{"compound": "cubic ZnIr₂Mn", "space_group": "Fm3̄m, no. 225", "method": "r2SCAN meta-GGA", "bulk modulus [GPa]": 232}
{"compound": "La4Hf3O12", "space_group": "R-3", "method": "r2SCAN meta-GGA", "bulk modulus [GPa]": 153}
{"compound": "rhombohedral MnCoN₂", "space_group": "R3m, no. 160", "method": "r2SCAN meta-GGA", "bulk modulus [GPa]": 142}
{"compound": "CaV2O4", "space_group": "Pnma", "method": "r2SCAN meta-GGA", "bulk modulus [GPa]": 184}
{"compound": "Sc2(CN2)3", "space_group": "R-3c", "method": "r2SCAN meta-GGA", "bulk modulus [GPa]": 88}
{"compound": "orthorhombic PdCa₂Ba", "space_group": "Cmcm, no. 63", "method": "r2SCAN+rVV10", "bulk modulus [GPa]": 21}
{"compound": "orthorhombic ZnHg₂Te₃", "space_group": "Imm2, no. 44", "method": "r2SCAN+rVV10", "bulk modulus [GPa]": 46}
{"compound": "hexagonal Fe₄BaO₇", "space_group": "P6₃/m, no. 176", "method": "r2SCAN meta-GGA", "bulk modulus [GPa]": 134}
{"compound": "triclinic Ba₃Sb₂O₆", "space_group": "P1̄, no. 2", "method": "r2SCAN meta-GGA", "bulk modulus [GPa]": 45}
{"compound": "orthorhombic MgB₂C₂", "space_group": "Cmce, no. 64", "method": "r2SCAN meta-GGA", "bulk modulus [GPa]": 165}
{"compound": "orthorhombic AuSrBaSi₃", "space_group": "Fmmm, no. 69", "method": "r2SCAN meta-GGA", "bulk modulus [GPa]": 66}
{"compound": "4Ha-tantalum(IV) selenide", "method": "r2SCAN+D4", "bulk modulus [GPa]": 42, "experiment": "TaSe2 (phase not stated): bulk modulus 44 GPa"}
{"compound": "Tl2PbS2", "space_group": "P-3m1", "method": "r2SCAN+rVV10", "bulk modulus [GPa]": 29}
{"compound": "MgCdSi2P4", "space_group": "I-4", "method": "r2SCAN meta-GGA", "bulk modulus [GPa]": 81}
{"compound": "tetragonal SnBeAg₂S₄", "space_group": "I4̄2m, no. 121", "method": "r2SCAN meta-GGA", "bulk modulus [GPa]": 66}
{"compound": "rhombohedral Au₃K₃Sb₂", "space_group": "R3̄m, no. 166", "method": "r2SCAN meta-GGA", "bulk modulus [GPa]": 22}
{"compound": "Ra3Y4O9", "space_group": "R-3", "method": "r2SCAN+rVV10", "bulk modulus [GPa]": 113}
{"compound": "tetragonal SnAlCuSe₄", "space_group": "I4̄, no. 82", "method": "r2SCAN+rVV10", "bulk modulus [GPa]": 42}
{"compound": "orthorhombic Ga₃Zr₄Ge", "space_group": "Pmm2, no. 25", "method": "r2SCAN meta-GGA", "bulk modulus [GPa]": 126}
{"compound": "monoclinic MgKSbTe₃", "space_group": "P2₁/m, no. 11", "method": "r2SCAN+rVV10", "bulk modulus [GPa]": 18}
{"compound": "triclinic Al₂Pd₁₃", "space_group": "P1̄, no. 2", "method": "DFT (PBEsol)", "bulk modulus [GPa]": 196}
{"compound": "tetragonal AgCu₂Y₂", "space_group": "P4/mbm, no. 127", "method": "r2SCAN+rVV10", "bulk modulus [GPa]": 80}
{"compound": "Hf3AlN", "space_group": "Cmcm", "method": "r2SCAN+rVV10", "bulk modulus [GPa]": 166, "experiment": "Hf3AlN (phase not stated): bulk modulus 149 GPa (ceramic)"}
{"compound": "LaGeSe3", "space_group": "P21/c", "method": "r2SCAN+rVV10", "bulk modulus [GPa]": 46}